Calculated properties

Within HSE06, Y8As4PSe3 (R-3m) is found to have an electronic DOS in a window of about ±0.4 eV centered on the Fermi energy of 0.254 states/eV per atom.
Within LDA, a neutral Ca vacancy in CaLa2SbN (P4/mmm) (30-atom cell) is found to have an electronic DOS in a window of about ±0.4 eV centered on the Fermi energy of 0.572 states/eV per atom.
orthorhombic Au2Cu4MgZn (C222) was studied in LDA, where its electronic DOS in a window of about ±0.4 eV centered on the Fermi energy equals 0.292 states/eV per atom.
Within r2SCAN-L, tetragonal CoGaPdTi (I-4m2) (remark: doubtful: the average over energy may be far from the value at the Fermi level itself, and can even change the other way) is found to have an electronic DOS in a window of about ±0.4 eV centered on the Fermi energy of 0.596 states/eV per atom.
Within PBEsol, cubic AlMgRh2 (Fm-3m) is found to have an electronic DOS in a window of about ±0.4 eV centered on the Fermi energy of 0.309 states/eV per atom.
Within PBEsol, Bi_{Si} in orthorhombic Ge2SiTi5 (Fmmm) (site fraction 1/4) is found to have an electronic DOS in a window of about ±0.4 eV centered on the Fermi energy of 1.038 states/eV per atom.
La2Pd4AgSb3 (P-4m2) was studied in HSE06, where its electronic DOS in a window of about ±0.4 eV centered on the Fermi energy equals 0.301 states/eV per atom.
V_{N}× (site 2 of 4) in monoclinic N3W2 (Cm) (30-atom host supercell) was studied in HSEsol, where its electronic DOS in a window of about ±0.4 eV centered on the Fermi energy equals 0.136 states/eV per atom.
Co_{Ni}× (site 1 of 3) in monoclinic Co3Ni5 (P2/m) (32-atom host supercell) was studied in HSE12 (remark: doubtful: the cells may be in different spin or electronic states, so their differences needn't come from the stated change), where its electronic DOS in a window of about ±0.4 eV centered on the Fermi energy equals 0.226 states/eV per atom, its spin polarization P close to the Fermi level equals -16.66 %, its M_tot per cell equals 42.34 μ_B and its maximum site-projected spin moment equals 2.279 μ_B.
Within r²SCAN, tetragonal BeNi2Si (P4/mmm) is found to have an electronic DOS in a window of about ±0.4 eV centered on the Fermi energy of 0.432 states/eV per atom.
rhombohedral Pd3Se2Tl2 (R-3m) was studied in PBEsol, where its electronic DOS in a window of about ±0.4 eV centered on the Fermi energy equals 0.503 states/eV per atom.
orthorhombic Ni2Si6Zr (Immm) was studied in mBEEF, where its electronic DOS in a window of about ±0.4 eV centered on the Fermi energy equals 0.382 states/eV per atom.